Simulation summary

hybrid DFT (HSE06) run on BaYAgSSe2 (Cmcm) finished: cell volume per atom = 26.0 Å³ per atom
DFT (r2SCAN) run on corundum-type In2O3 (R-3c), Se substituting for O, 1 in 24 finished: lattice parameter along the a axis = 5.566 Å, c-axis lattice parameter = 14.77 Å, average nearest-neighbor distance at the 4-coordinate dopant site = 2.493 Å, ΔV_atom/V_atom = 3.591 %
optB88-vdW run on Ti3Ga (Pmmn) (remark: doubtful: it includes the strain energy of another functional's geometry) finished: formation enthalpy = -0.30 eV atom⁻¹
vdW-DF2 run on IrB, (11-20) film, about 14 Å thick finished: density of electronic states g(E) within roughly 0.2 eV on either side of the Fermi level = 0.441 states/eV per atom
DFT (PBEsol) run on Zn4Al, (10-11) film, ~10 Å slab cut parallel to {733} of the cubic parent structure, with Cd occupying the outermost Zn sites finished: density of electronic states g(E) within roughly 0.2 eV on either side of the Fermi level = 0.278 states/eV per atom
HISS run on Sc3GaO(1 1 0) slab (Cmcm), 9.5-Å-thick slab finished: work function = 2.98 eV
DFT (r2SCAN) run on CdZnTe2 (P1), neutral point defect Vac_Cd (site 4 of 4), 32-atom cell, μ_i = μ_i(pure element) finished: formation energy = 2.79 eV
DFT-LDA run on CsCu4Se3 (P4/mmm), neutral point defect Vac_Cs, 32-atom cell, μ_i = μ_i(pure element) (remark: doubtful: it includes the strain energy of another functional's geometry) finished: formation energy = 2.44 eV
r²SCAN+SOC run on HfZr3TiN5 (I4mm) finished: formation enthalpy = -1.90 eV atom⁻¹
r²SCAN+D3(BJ) run on SrMgInAl2 (Imm2), neutral point defect Al_Mg, 25-atom host supercell finished: density of electronic states g(E) within roughly 0.4 eV on either side of the Fermi level = 0.247 states/eV per atom
PBEsol+DMFT run on C38-type MnAlGe finished: largest persistent d-electron local moment in the paramagnet = 2.117 μB, largest instantaneous d-electron local moment = 2.689 μB
rMS-RPBEl run on Ag2SnSSe2(0 1 0) slab (Cmc21), 7.2-Å-thick slab (remark: doubtful: it includes the strain energy of another functional's geometry) finished: surface energy γ = 0.02 J/m2
DFT (PBEsol) run on Hf6In2S (Fm-3m), (111) surface, 15.8 Å film finished: surface energy γ = 2.07 J/m2
hybrid DFT (HSE06) run on Ca4N2ClI(11-20) slab (R-3m), 9.2-Å-thick slab finished: mean distance to the closest neighbouring atom = 2.495 Å, separation of the film's two opposite outermost atomic planes = 8.994 Å, shortest interatomic distance = 2.213 Å
DFT-LDA run on thortveitite-type In2Si2O7, point defect C_O (site 3 of 3), 1 in every 28 substituted finished: net spin magnetic moment per cell = 2 μB, max. atomic spin moment m_s = 1.450 μB
DFT (r2SCAN) run on Ca2Pd2Sn3Ge (Cm) finished: cell volume per atom = 22.3 Å³ per atom
hybrid DFT (HSE06) run on HfGe, (001) film, about 10 Å thick, with Si for the outermost Ge finished: theoretical VBM–CBM gap = 0.00 eV
DFT (PBEsol) run on TiTa8 (I4/mmm), (100) surface, 14.7 Å film finished: density of electronic states g(E) within roughly 0.2 eV on either side of the Fermi level = 1.130 states/eV per atom
hybrid DFT (HSE06) run on Ca2Ag(1 1 0) slab (Pnma), 5.3-Å-thick slab finished: work function = 2.80 eV
hybrid DFT (HSE06) run on InGa4Sb5(1 0 0) slab (Imm2), 8.8-Å-thick slab finished: CBM depth below vacuum = 3.76 eV
HISS run on Sc2Au2Zn3, (100) film, ≈9-Å-thick layer with the outermost Au substituted by Pt, indices in the ordered crystal's lattice basis finished: density of electronic states g(E) within roughly 0.2 eV on either side of the Fermi level = 0.361 states/eV per atom
DFT (r2SCAN) run on Ga2Al3BAs6 (Cm), neutral point defect Ga_i, 72-atom host supercell finished: theoretical maximum bandgap in the neighbourhood of the Fermi energy = 0.513 eV, theoretical energy gap between occupied and unoccupied states = 0.513 eV
DFT (PBEsol) run on Cd3HgS4(1 1 0) slab (Pmn21), 10.8-Å-thick slab finished: theoretical VBM–CBM gap = 1.35 eV
DFT-LDA run on ScSe5 (Cmcm) (remark: doubtful) finished: density of electronic states g(E) within roughly 0.4 eV on either side of the Fermi level = 0.409 states/eV per atom
DFT (PBEsol) run on Sr2Pd4Sn3As (P-4m2), neutral Sn vacancy (5-fold site), 30-atom cell, from the pure elements (remark: doubtful) finished: formation energy = 2.24 eV
RS-DDH run on TlTaF6 (R-3), point defect Pb_Tl, 1 in every 4 substituted finished: theoretical maximum bandgap in the neighbourhood of the Fermi energy = 5.121 eV, net spin magnetic moment per cell = 1 μB, max. atomic spin moment m_s = 0.265 μB
DFT (r2SCAN) run on W3Si5C8 (Pm), point defect Sn_C (site 6 of 8), 1 in every 16 substituted (remark: doubtful: the cells may differ in a second way, such as a distortion that only some of them made, so their differences needn't come from the stated change) finished: density of electronic states g(E) within roughly 0.4 eV on either side of the Fermi level = 0.274 states/eV per atom
vdW-DF-cx run on BaPbZr2O6 (Cm), S substituting for O (site 4 of 4), 1 in 18 (remark: doubtful: it includes the strain energy of another functional's geometry) finished: substitutional energy = 3.73 eV
DFT-LDA run on Pd6AuCu2Sn3 (Pmmm), point defect Ga_Cu, Ga doping level: 25% finished: density of electronic states g(E) within roughly 0.4 eV on either side of the Fermi level = 0.435 states/eV per atom
HSEsol+SOC run on GaGe2Bi, (110) film, about 8 Å thick, with Sb for the outermost Bi (remark: doubtful: this k-mesh is coarse for a metal) finished: work function = 4.54 eV
DFT (PBEsol) run on FeSb2(0 0 1) slab (Pnnm), 4.7-Å-thick slab (remark: doubtful: the average over energy may be far from the value at the Fermi level itself, and can even change the other way) finished: density of electronic states g(E) within roughly 0.2 eV on either side of the Fermi level = 0.760 states/eV per atom
DFT (r2SCAN) run on MnGa2O4 (C2/m), (110) surface, 11.5 Å film (remark: not the ground state) finished: VBM depth below vacuum = 4.54 eV